Computed values

r²SCAN gives AlB2-type HfB2 in P6/mmm a C_abs/V of a small sphere in water (400–700 nm) of 13 μm²/μm³ and a C_abs/V of a small sphere in water (700–1350 nm) of 4.8 μm²/μm³.
r²SCAN predicts that Mg6Au5Zn in Immm has a C_abs/V of a small sphere in water (400–700 nm) of 6.5 μm²/μm³ and a C_abs/V of a small sphere in water (700–1350 nm) of 2.0 μm²/μm³.
r²SCAN predicts that tetragonal LaPtCuGa2 in No. 129 has a C_abs/V of a small sphere in water (400–700 nm) of 25 μm²/μm³ and a C_abs/V of a small sphere in water (700–1350 nm) of 5.3 μm²/μm³.
r²SCAN predicts that orthorhombic TaNbB4 in No. 71 has a C_abs/V of a small sphere in water (400–700 nm) of 19 μm²/μm³ and a C_abs/V of a small sphere in water (700–1350 nm) of 2.5 μm²/μm³.
r²SCAN predicts that ScFeRhIr in F-43m has a C_abs/V of a small sphere in water (400–700 nm) of 13 μm²/μm³ and a C_abs/V of a small sphere in water (700–1350 nm) of 4.1 μm²/μm³.
r²SCAN gives YIr3Si2 in P6/mmm a C_abs/V of a small sphere in water (400–700 nm) of 20 μm²/μm³ and a C_abs/V of a small sphere in water (700–1350 nm) of 3.5 μm²/μm³.
r²SCAN gives Y3Mg2Zn in P4/mmm a C_abs/V of a small sphere in water (400–700 nm) of 20 μm²/μm³ and a C_abs/V of a small sphere in water (700–1350 nm) of 6.2 μm²/μm³.
r²SCAN predicts that Sr3In2Sn4 in C2/m has a C_abs/V of a small sphere in water (400–700 nm) of 11 μm²/μm³ and a C_abs/V of a small sphere in water (700–1350 nm) of 3.4 μm²/μm³.
r²SCAN predicts that hexagonal LaIrSb in No. 189 has a C_abs/V of a small sphere in water (400–700 nm) of 9.2 μm²/μm³ and a C_abs/V of a small sphere in water (700–1350 nm) of 3.8 μm²/μm³.
r²SCAN predicts that Cu6AlSi in P4/mmm has a C_abs/V of a small sphere in water (400–700 nm) of 23 μm²/μm³ and a C_abs/V of a small sphere in water (700–1350 nm) of 3.1 μm²/μm³.
r²SCAN predicts that LuIrSi in Pnma has a C_abs/V of a small sphere in water (400–700 nm) of 12 μm²/μm³ and a C_abs/V of a small sphere in water (700–1350 nm) of 5.0 μm²/μm³.
r²SCAN predicts that tetragonal WRh5Pt2 in No. 139 has a C_abs/V of a small sphere in water (400–700 nm) of 7.6 μm²/μm³ and a C_abs/V of a small sphere in water (700–1350 nm) of 2.0 μm²/μm³.
r²SCAN predicts that tetragonal NiRhPdPt in No. 119 has a C_abs/V of a small sphere in water (400–700 nm) of 11 μm²/μm³ and a C_abs/V of a small sphere in water (700–1350 nm) of 2.5 μm²/μm³.
r²SCAN predicts that VFeIrGa in F-43m has a C_abs/V of a small sphere in water (400–700 nm) of 11 μm²/μm³ and a C_abs/V of a small sphere in water (700–1350 nm) of 3.7 μm²/μm³.
r²SCAN gives tetragonal ScZr2Mn in No. 139 a C_abs/V of a small sphere in water (400–700 nm) of 17 μm²/μm³ and a C_abs/V of a small sphere in water (700–1350 nm) of 4.3 μm²/μm³.
r²SCAN gives Fe3Co5 in Im-3m a C_abs/V of a small sphere in water (400–700 nm) of 14 μm²/μm³ and a C_abs/V of a small sphere in water (700–1350 nm) of 6.4 μm²/μm³.
r²SCAN predicts that orthorhombic BaCu4Ge2 in No. 65 has a C_abs/V of a small sphere in water (400–700 nm) of 24 μm²/μm³ and a C_abs/V of a small sphere in water (700–1350 nm) of 9.7 μm²/μm³.
r²SCAN gives rhombohedral Y3Rh4Zn in No. 166 a C_abs/V of a small sphere in water (400–700 nm) of 20 μm²/μm³ and a C_abs/V of a small sphere in water (700–1350 nm) of 5.6 μm²/μm³.
r²SCAN predicts that tetragonal Ni5SnAs in No. 123 has a C_abs/V of a small sphere in water (400–700 nm) of 21 μm²/μm³ and a C_abs/V of a small sphere in water (700–1350 nm) of 4.4 μm²/μm³.
r²SCAN predicts that tetragonal Sr2Ni4SnAs3 in No. 115 has a C_abs/V of a small sphere in water (400–700 nm) of 25 μm²/μm³ and a C_abs/V of a small sphere in water (700–1350 nm) of 8.3 μm²/μm³.
r²SCAN gives La2MgSi2 in P4/mbm a C_abs/V of a small sphere in water (400–700 nm) of 13 μm²/μm³ and a C_abs/V of a small sphere in water (700–1350 nm) of 3.6 μm²/μm³.
r²SCAN gives orthorhombic LaNi5Al7 in No. 44 a C_abs/V of a small sphere in water (400–700 nm) of 14 μm²/μm³ and a C_abs/V of a small sphere in water (700–1350 nm) of 5.3 μm²/μm³.
r²SCAN predicts that orthorhombic Sc2ZrZn5 in No. 38 has a C_abs/V of a small sphere in water (400–700 nm) of 17 μm²/μm³ and a C_abs/V of a small sphere in water (700–1350 nm) of 5.2 μm²/μm³.
r2SCAN+rVV10 gives trigonal BaYAu2Sb2 in No. 164 a C_abs/V of a small sphere in water (400–700 nm) of 16 μm²/μm³ and a C_abs/V of a small sphere in water (700–1350 nm) of 3.0 μm²/μm³.